Computed values

MgAuIn, (110) slab, ≈9-Å-thick layer
functional: WC
DOS within ~0.2 eV of EF: 0.390 states/eV per atom

Rb2LaOsO6 (space group Fm-3m), (110) surface, 6.0 Å film
functional: optB88-vdW
DOS within ~0.2 eV of EF: 0.450 states/eV per atom

Fe₂PtNi (space group R3̄m), (101̄0) surface, 5.3-Å-thick slab
functional: PBEsol
DOS within ~0.2 eV of EF: 1.072 states/eV per atom
spin polarization near the Fermi level: -62.78 %
maximum spin magnetic moment on a single atom: 2.972 Bohr magnetons

RhSb, (001) slab, ca. 10 Å thick, outermost antimony exchanged for arsenic
functional: TM
remark: doubtful
DOS within ~0.2 eV of EF: 0.485 states/eV per atom

Pt₄In (space group Imma), (001) surface, 6.9-Å-thick slab
functional: SOGGA
DOS within ~0.2 eV of EF: 1.054 states/eV per atom

Pd₆Zn₂B, (111) slab, thickness ≈ 9 Å, indices referred to the ordered cell, Rh substituted for the outermost Pd
functional: HSE06
DOS within ~0.2 eV of EF: 0.508 states/eV per atom

Au3Ge2 (space group P-1), (100) surface, 19.5 Å film
functional: PBEsol
DOS within ~0.2 eV of EF: 0.346 states/eV per atom

ordered Ba₀.₅Sr₁.₅Zn (space group P4mm)
functional: vdW-DF
DOS within ~0.2 eV of EF: 0.721 states/eV per atom

LaYNi₄Sn₂ (space group P6̄m2), (112̄0) surface, 4.3-Å-thick slab
functional: PBEsol
DOS within ~0.2 eV of EF: 0.700 states/eV per atom

Pd₈AuSn₆ (space group R3̄), (101̄1) surface, 12.4-Å-thick slab
functional: PBEsol
DOS within ~0.2 eV of EF: 0.444 states/eV per atom

Cr₂SbTe₆ (space group P3̄1m), (112̄0) surface, 10.5-Å-thick slab
functional: PBEsol
remark: not the ground state
DOS within ~0.2 eV of EF: 0.605 states/eV per atom
spin polarization near the Fermi level: 27.20 %
maximum spin magnetic moment on a single atom: 2.663 Bohr magnetons

La₂Pd₆P (space group R3̄m), (0001) surface, 17.0-Å-thick slab
functional: HISS
DOS within ~0.2 eV of EF: 0.204 states/eV per atom